Computed values

compound & case & method & remark & result \\
\hline
Ga2O3 with an amorphous structure & Ga atom (bonded to 5 O; 3.53 Å from the defect) at interstitial H (charge -1; as H on metal; nearest metals Ga at 1.7 Å, Ga at 1.8 Å, Ga at 2.6 Å, Ga at 3.2 Å and Ga at 3.4 Å) & HSE06 on r²SCAN geometries & such values missed their lab check; a learned potential made the glass; usually not the lowest form at this charge & ⁷¹Ga QCC (C_Q) 9.9 MHz \\
amorphous In-Ga-Zn oxide (In:Ga:Zn = 2:2:1) & Ga atom (bonded to 4 O at 1.85 to 1.89 Å), defect-free, quenched sample 2 & LAK on r²SCAN geometries & such values missed their lab check; a learned potential made the glass & ⁷¹Ga QCC (C_Q) -16.0 MHz \\
amorphous InGaZnO4 & Ga atom (bonded to 4 O; 3.60 Å from the defect) at an O vacancy (charge +2; the missing O was bonded to 2 In and 1 Ga; nearest metals In at 2.3 Å, In at 2.5 Å, Ga at 3.0 Å, In at 3.2 Å and Ga at 3.4 Å) & DFT-r2SCAN & such values missed their lab check; a learned potential made the glass & ⁷¹Ga QCC (C_Q) 30.3 MHz; η_Q 0.80 \\
amorphous gallium zinc oxide with an atomic Ga:Zn ratio of 1:2 & Ga atom (bonded to 5 O; 3.99 Å from the defect) at an O vacancy holding one H (charge +1; as H on metal; the missing O was bonded to 2 Ga and 1 Zn; nearest metals Ga at 1.8 Å, Zn at 1.9 Å, Zn at 2.5 Å, Ga at 3.2 Å and Zn at 3.6 Å) & LAK on r²SCAN geometries & such values missed their lab check; a learned potential made the glass; includes a lasting rearrangement of the glass; the sign means little, as η is near 1 & ⁷¹Ga QCC (C_Q) -31.1 MHz \\
amorphous indium gallium zinc oxide with an atomic ratio of In:Ga:Zn = 4:2:3 & Ga atom (bonded to 4 O; 2.19 Å from the defect) at interstitial H (charge -1; as a hydroxyl; nearest metals Ga at 2.2 Å, Zn at 2.2 Å, Ga at 2.5 Å, Zn at 2.6 Å and In at 3.1 Å) & LAK on r²SCAN geometries & such values missed their lab check; a learned potential made the glass; metals trap two of the electrons, and in HSE06 such forms are almost never as stable as charge +1; includes a lasting rearrangement of the glass & ⁷¹Ga QCC (C_Q) 12.6 MHz \\
amorphous In-Ga-Zn oxide (In:Ga:Zn = 1:4:1) & Ga atom (bonded to 4 O at 1.82 to 1.90 Å) (the 2nd highest in coupling of 3 such), defect-free, quenched sample 1 & HSE06 on r²SCAN geometries & such values missed their lab check; a learned potential made the glass & ⁷¹Ga QCC (C_Q) -13.1 MHz \\
amorphous indium gallium zinc oxide with an atomic ratio of In:Ga:Zn = 1:3:2 & Ga atom (neighbours O at 1.83, 1.93, 1.95 and 2.01 Å; H at 1.81 Å; nearest metal Zn at 2.89 Å; 1.81 Å from the defect) at an O vacancy holding two H (charge +2; as one H on metal and a hydroxyl; the missing O was bonded to 2 In and 1 Ga; nearest metals Ga at 1.9 Å, In at 2.1 Å, In at 2.2 Å, Ga at 3.2 Å and Ga at 3.2 Å) & HSE06 on r²SCAN geometries & such values missed their lab check; a learned potential made the glass & ⁷¹Ga QCC (C_Q) 7.9 MHz; η_Q 0.69 \\
amorphous indium gallium zinc oxide with an atomic ratio of In:Ga:Zn = 2:3:1 & Ga atom (bonded to 4 O; 3.42 Å from the defect) at an O vacancy holding one H (charge +1; as H on metal; the missing O was bonded to 1 In and 2 Ga; nearest metals Ga at 1.8 Å, In at 2.2 Å, Ga at 2.9 Å, Ga at 3.4 Å and Ga at 3.6 Å) & HSE06 on r²SCAN geometries & such values missed their lab check; a learned potential made the glass; includes a lasting rearrangement of the glass & ⁷¹Ga QCC (C_Q) 12.3 MHz \\
amorphous indium gallium zinc oxide with an atomic ratio of In:Ga:Zn = 4:1:1 & Ga atom (bonded to 4 O at 1.83 to 1.88 Å), defect-free, quenched sample 1 & LAK on r²SCAN geometries & such values missed their lab check; a learned potential made the glass & ⁷¹Ga QCC (C_Q) -12.9 MHz \\
amorphous indium gallium zinc oxide with an atomic ratio of In:Ga:Zn = 3:1:1 & Ga atom (bonded to 4 O; 3.96 Å from the defect) at interstitial H (charge -1; as H on metal; nearest metals In at 1.7 Å, In at 2.1 Å, In at 3.1 Å, In at 3.5 Å and Ga at 4.0 Å) & HSE06 on r²SCAN geometries & such values missed their lab check; a learned potential made the glass; usually not the lowest form at this charge; includes a lasting rearrangement of the glass; the sign means little, as η is near 1 & ⁷¹Ga QCC (C_Q) 15.6 MHz \\
amorphous Ga-Zn oxide (Ga:Zn = 1:5) & Ga atom (neighbours O at 1.82, 1.83, 1.85 and 1.94 Å; nearest metal Zn at 2.99 Å; 3.6 Å from the defect) at interstitial H (charge +1; as a hydroxyl; nearest metals Zn at 2.6 Å, Zn at 2.7 Å, Zn at 2.8 Å, Zn at 3.0 Å and Zn at 3.0 Å) & DFT-r2SCAN & such values missed their lab check; a learned potential made the glass; includes a lasting rearrangement of the glass & ⁷¹Ga QCC (C_Q) 16.0 MHz; η_Q 0.72 \\
amorphous In-Ga-Zn oxide (In:Ga:Zn = 1:3:6) & Ga atom (bonded to 4 O at 1.85 to 1.90 Å), defect-free, quenched sample 4 & r²SCAN with semicore states & such values missed their lab check; a learned potential made the glass & ⁷¹Ga QCC (C_Q) 25.2 MHz \\
amorphous indium gallium oxide with an atomic In:Ga ratio of 3:1 & Ga atom (bonded to 4 O; 3.73 Å from the defect) at an O vacancy (charge +2; the missing O was bonded to 2 In and 1 Ga; nearest metals In at 2.5 Å, In at 2.6 Å, Ga at 2.9 Å, Ga at 3.1 Å and In at 3.5 Å) & DFT-r2SCAN & such values missed their lab check; a learned potential made the glass; the sign means little, as η is near 1 & ⁷¹Ga QCC (C_Q) -7.2 MHz; η_Q 0.94 \\
amorphous gallium zinc oxide with an atomic Ga:Zn ratio of 2:1 & Ga atom (with a share of the trapped electrons; neighbours O at 1.86, 1.86 and 2.10 Å; nearest metal Ga at 2.38 Å; 2.36 Å from the defect) at interstitial H (charge -1; as a hydroxyl; nearest metals Ga at 2.4 Å, Ga at 2.4 Å, Ga at 2.5 Å, Ga at 2.5 Å and Ga at 2.6 Å) & HSE06 on r²SCAN geometries & such values missed their lab check; a learned potential made the glass; metals trap two of the electrons, and in HSE06 such forms are almost never as stable as charge +1 & ⁷¹Ga QCC (C_Q) 35.2 MHz; η_Q 0.18 \\
amorphous indium gallium oxide with an atomic In:Ga ratio of 1:5 & Ga atom (with a share of the trapped electrons; neighbours O at 1.92, 1.95 and 2.20 Å; nearest metal Ga at 2.81 Å; 1.52 Å from the defect) at an O vacancy holding one H (charge -1; as H on metal; the missing O was bonded to 1 In and 3 Ga; nearest metals Ga at 1.5 Å, Ga at 2.1 Å, Ga at 2.1 Å, In at 2.3 Å and In at 3.5 Å) & HSE06 on r²SCAN geometries & such values missed their lab check; a learned potential made the glass; metals trap two of the electrons, and in HSE06 such forms are almost never as stable as charge +1; the sign means little, as η is near 1 & ⁷¹Ga QCC (C_Q) -20.7 MHz; η_Q 0.96 \\
amorphous indium gallium zinc oxide with an atomic ratio of In:Ga:Zn = 1:1:2 & Ga atom (with a share of the trapped electrons; neighbours O at 1.89, 1.92 and 1.93 Å; nearest metal Ga at 2.47 Å; 1.39 Å from the defect) at an O vacancy (charge 0; the missing O was bonded to 2 Ga and 1 Zn; nearest metals Ga at 1.4 Å, Ga at 1.4 Å, Zn at 2.1 Å, In at 3.1 Å and Zn at 3.2 Å) & DFT-r2SCAN & such values missed their lab check; a learned potential made the glass & ⁷¹Ga QCC (C_Q) 18.3 MHz; η_Q 0.62 \\
amorphous indium gallium zinc oxide with an atomic ratio of In:Ga:Zn = 1:1:4 & Ga atom (bonded to 4 O at 1.79 to 1.91 Å), defect-free, quenched sample 2 & r²SCAN with semicore states & such values missed their lab check; a learned potential made the glass & ⁷¹Ga QCC (C_Q) -19.2 MHz \\
amorphous indium gallium oxide with an atomic In:Ga ratio of 1:2 & Ga atom (bonded to 5 O; 3.77 Å from the defect) at an O vacancy holding one H (charge +1; as H on metal; the missing O was bonded to 4 Ga; nearest metals Ga at 1.8 Å, Ga at 2.0 Å, Ga at 2.2 Å, Ga at 2.2 Å and Ga at 3.3 Å) & LAK on r²SCAN geometries & such values missed their lab check; a learned potential made the glass & ⁷¹Ga QCC (C_Q) -14.3 MHz \\
amorphous Ga-Zn oxide (Ga:Zn = 1:1) & Ga atom (bonded to 4 O at 1.81 to 1.89 Å), defect-free, quenched sample 2 & DFT-r2SCAN & such values missed their lab check; a learned potential made the glass & ⁷¹Ga QCC (C_Q) 18.0 MHz; η_Q 0.82 \\
amorphous In-Ga oxide (In:Ga = 1:1) & Ga atom (bonded to 5 O; 3.86 Å from the defect) at an O vacancy (charge +2; the missing O was bonded to 4 In; nearest metals In at 2.1 Å, In at 2.2 Å, In at 2.5 Å, In at 2.7 Å and Ga at 3.7 Å) & DFT-r2SCAN & such values missed their lab check; a learned potential made the glass & ⁷¹Ga QCC (C_Q) -13.1 MHz; η_Q 0.58 \\
amorphous indium gallium zinc oxide with an atomic ratio of In:Ga:Zn = 2:1:1 & Ga atom (bonded to 4 O; 3.93 Å from the defect) at an O vacancy (charge +2; the missing O was bonded to 4 In; nearest metals In at 2.1 Å, In at 2.2 Å, In at 2.6 Å, In at 2.9 Å and In at 3.5 Å) & DFT-r2SCAN & such values missed their lab check; a learned potential made the glass & ⁷¹Ga QCC (C_Q) -6.3 MHz; η_Q 0.69 \\
amorphous In-Ga-Zn oxide (In:Ga:Zn = 1:2:1) & Ga atom (bonded to 4 O; 3.19 Å from the defect) at an O vacancy (charge 0; the missing O was bonded to 1 In, 2 Ga and 1 Zn; nearest metals Ga at 1.6 Å, In at 1.6 Å, Zn at 1.9 Å, Ga at 3.2 Å and Ga at 3.2 Å) & LAK on r²SCAN geometries & such values missed their lab check; a learned potential made the glass; includes a lasting rearrangement of the glass & ⁷¹Ga QCC (C_Q) 20.1 MHz \\